DFT results

HISS predicts that Sm2Rh6BC (Fm-3m) (remark: doubtful: it includes the strain energy of another functional's geometry) has an energy of mixing from SmRh3C and SmRh3B in the Pm-3m structure of -4.639 meV/atom.